Calculations on one Bi atom on free-standing graphene with a six-atom hole (one ring) (where it lands) with r2SCAN+rVV10 (remark: this method missed its lab check) yield a distance of the atom from the monolayer mid-plane of 0.64 Å.
Calculations on one Ca atom on free-standing monolayer 1H-MoS2 with two S vacancies, one in each face and as close as they can be (at the transition state for passing through) with r2SCAN+rVV10 yield a distance of the atom from the monolayer mid-plane of 0.00 Å, a QTAIM charge of Ca of 1.10 e, a Hirshfeld moment on Ca of 0.00 Bohr magnetons, a total magnetization of 0 Bohr magnetons, a shortest Ca-Mo distance of 2.43 Å and a shortest Ca-S distance of 3.01 Å.
Calculations on Mn single atom on pristine 1T-phase HfSe₂ monolayer, free-standing (at the first-order saddle point of the penetration path) with r2SCAN+rVV10 yield a distance of the atom from the monolayer mid-plane of 0.00 Å, a QTAIM charge of Mn of 0.61 e, a Hirshfeld moment on Mn of 3.56 Bohr magnetons, a total magnetization of 3 Bohr magnetons, a shortest Mn-Se distance of 2.43 Å and a shortest Mn-Hf distance of 2.59 Å.
Calculations on Mn single atom on defective free-standing 1H-MoTe₂ monolayer with one missing Mo atom (adsorbed state, relaxed) with r2SCAN+rVV10 (remark: this method missed its lab check) yield a distance of the atom from the monolayer mid-plane of 3.24 Å.
Calculations on single Sn atom on freestanding 1T-SnS₂ monolayer with two S vacancies at nearest sites on opposite faces (at the first-order saddle point of the penetration path) with r2SCAN+rVV10 yield a distance of the atom from the monolayer mid-plane of 3.14 Å, a QTAIM charge of Sn of 1.01 e, a Hirshfeld moment on Sn of 0.00 Bohr magnetons, a total magnetization of 0 Bohr magnetons, a shortest Sn-S distance of 2.48 Å and a deformation energy, E_def, of the 2D sheet of 3.71 eV.
With r2SCAN+rVV10, we obtain for Hf single atom on pristine 1T-phase SnS₂ monolayer, free-standing (at the first-order saddle point of the penetration path) a distance of the atom from the monolayer mid-plane of 0.61 Å, a QTAIM charge of Hf of 1.98 e, a Hirshfeld moment on Hf of 0.00 Bohr magnetons, a total magnetization of 0 Bohr magnetons, a shortest Hf-S distance of 2.40 Å and a shortest Hf-Sn distance of 2.76 Å.
Calculations on Rh single atom + V_Te(top) + V_Te(bottom), same column, in free-standing 1H-MoTe₂ monolayer (adsorbed state, relaxed) with r2SCAN+rVV10 (remark: this method missed its lab check) yield a distance of the atom from the monolayer mid-plane of 1.92 Å.
Calculations on one Ni adatom on free-standing graphene with an isolated C vacancy at a biaxial tensile strain of 4% (at the first-order saddle point of the penetration path) with r2SCAN+rVV10 yield a distance of the atom from the monolayer mid-plane of 0.00 Å, a QTAIM charge of Ni of 0.57 e, a Hirshfeld moment on Ni of 0.21 Bohr magnetons, a total magnetization of 0 Bohr magnetons, a shortest Ni-C distance of 1.75 Å and a deformation energy, E_def, of the 2D sheet of 0.47 eV.
With r2SCAN+rVV10, we obtain for Bi single atom on defective free-standing 1H-MoTe₂ monolayer with one missing Mo atom (in its most strongly bound position) a distance of the atom from the monolayer mid-plane of 0.00 Å, a QTAIM charge of Bi of 0.77 e, a Hirshfeld moment on Bi of 0.00 Bohr magnetons, a total magnetization of 1 Bohr magnetons and a shortest Bi-Te distance of 2.97 Å.
With r2SCAN+rVV10, we obtain for single Fe atom on freestanding pristine monolayer GaSe (in its most strongly bound position) a distance of the atom from the monolayer mid-plane of 0.00 Å, a QTAIM charge of Fe of 0.06 e, a Hirshfeld moment on Fe of 1.98 Bohr magnetons, a total magnetization of 2 Bohr magnetons and a shortest Fe-Ga distance of 2.43 Å.
Calculations on Ta single atom on pristine 1T-phase TiS₂ monolayer, free-standing (in its most strongly bound position) with r2SCAN+rVV10 (remark: a lower state that displaces an atom of the sheet isn't counted) yield a distance of the atom from the monolayer mid-plane of 1.22 Å, a QTAIM charge of Ta of 1.71 e, a Hirshfeld moment on Ta of 0.09 Bohr magnetons, a total magnetization of 3 Bohr magnetons, a shortest Ta-S distance of 2.29 Å and a shortest Ta-Ti distance of 2.68 Å.
With r2SCAN+rVV10, we obtain for one Sr atom on free-standing graphene with a 21.8° tilt boundary of pentagons and heptagons (where it lands) (remark: this method missed its lab check) a distance of the atom from the monolayer mid-plane of 2.06 Å.
Calculations on one Cd atom on free-standing graphene with a six-atom hole (one ring) whose 6 rim atoms are replaced by O (where it lands) with r2SCAN+rVV10 (remark: this method missed its lab check) yield a distance of the atom from the monolayer mid-plane of 2.14 Å.
With r2SCAN+rVV10, we obtain for one Ir atom on free-standing monolayer 1H-MoS2 with two S vacancies, one in each face and as close as they can be, at 2% biaxial tension (where it lands) (remark: this method missed its lab check) a distance of the atom from the monolayer mid-plane of 1.62 Å.
Calculations on one Mn atom on free-standing graphene with a six-atom hole (one ring) whose 6 rim atoms each carry one F (at the transition state for passing through) with r2SCAN+rVV10 (remark: the top is a crossing of two electronic states) yield a distance of the atom from the monolayer mid-plane of 0.98 Å, a QTAIM charge of Mn of 1.33 e, a shortest Mn-F distance of 2.06 Å and a deformation energy, E_def, of the 2D sheet of 0.92 eV.
Calculations on one Al adatom on free-standing monolayer 1H-MoS₂ with a 21.8° pentagon-heptagon tilt boundary containing Mo-Mo bonds (at the first-order saddle point of the penetration path) with r2SCAN+rVV10 (remark: the top is a crossing of two electronic states) yield a distance of the atom from the monolayer mid-plane of 1.96 Å, a QTAIM charge of Al of 1.71 e, a Hirshfeld moment on Al of 0.28 Bohr magnetons, a total magnetization of 1 Bohr magnetons, a shortest Al-S distance of 2.30 Å and a shortest Al-Mo distance of 2.73 Å.
With rev-vdW-DF2, we obtain for single Al atom on freestanding pristine monolayer 1H-NbS₂ (adsorbed state, relaxed) (remark: the same calculation in r2SCAN+rVV10 missed its lab check) a distance of the atom from the monolayer mid-plane of 2.90 Å.
Calculations on one Bi atom on free-standing pristine monolayer 1H-NbS2 (at the transition state for passing through) with rev-vdW-DF2 yield a distance of the atom from the monolayer mid-plane of 0.86 Å, a QTAIM charge of Bi of 0.75 e, a Hirshfeld moment on Bi of 0.00 Bohr magnetons, a total magnetization of 0 Bohr magnetons, a shortest Bi-S distance of 2.42 Å and a shortest Bi-Nb distance of 2.77 Å.
With r2SCAN+rVV10, we obtain for one Rh adatom on free-standing monolayer 1H-MoS₂ with one Mo replaced by Re (at the first-order saddle point of the penetration path) a distance of the atom from the monolayer mid-plane of 0.85 Å, a QTAIM charge of Rh of 0.15 e, a Hirshfeld moment on Rh of 0.20 Bohr magnetons, a total magnetization of 0 Bohr magnetons, a shortest Rh-S distance of 2.26 Å and a shortest Rh-Re distance of 2.43 Å.
Calculations on Sn single atom on defective free-standing 1H-MoS₂ monolayer with one missing Mo atom (in its most strongly bound position) with r2SCAN+rVV10 yield a distance of the atom from the monolayer mid-plane of 0.00 Å, a QTAIM charge of Sn of 1.61 e, a shortest Sn-S distance of 2.51 Å and a shortest Sn-Mo distance of 3.25 Å.
With r2SCAN+rVV10, we obtain for Au single atom on freestanding graphene with a V_6 hole (one C6 ring removed) edged by 6 substitutional O atoms (at the first-order saddle point of the penetration path) (remark: the saddle is unconfirmed) a distance of the atom from the monolayer mid-plane of 0.00 Å, a QTAIM charge of Au of 0.04 e, a Hirshfeld moment on Au of 0.74 Bohr magnetons, a total magnetization of 1 Bohr magnetons, a shortest Au-O distance of 2.84 Å and a deformation energy, E_def, of the 2D sheet of 0.01 eV.
Calculations on one Ni atom on free-standing monolayer 1H-MoS2 with Re in place of one Mo (where it lands) with r2SCAN+rVV10 (remark: this method missed its lab check) yield a distance of the atom from the monolayer mid-plane of 2.49 Å.
With r2SCAN+rVV10, we obtain for a single He atom on a pristine freestanding 1H-WSe₂ monolayer (at the maximum of the minimum-energy path through the sheet) (remark: the top may be in a higher spin state) a guest–midplane distance of 0.72 Å, a QTAIM charge of He of -0.12 e, a nearest-neighbour He(guest)–W(sheet) separation of 1.84 Å, a guest-induced pore widening (mean lateral shift of the nearest atoms away from the guest) of 0.13 Å, a displacement of the most displaced sheet atom of 0.23 Å and a membrane deformation energy of 0.99 eV.
With r2SCAN+rVV10, we obtain for single Ir atom on freestanding pristine monolayer 1H-WSe₂ (in its most strongly bound position) a distance of the atom from the monolayer mid-plane of 1.31 Å, a QTAIM charge of Ir of -0.43 e, a Hirshfeld moment on Ir of 0.29 Bohr magnetons, a total magnetization of 1 Bohr magnetons, a shortest Ir-W distance of 2.25 Å and a shortest Ir-Se distance of 2.35 Å.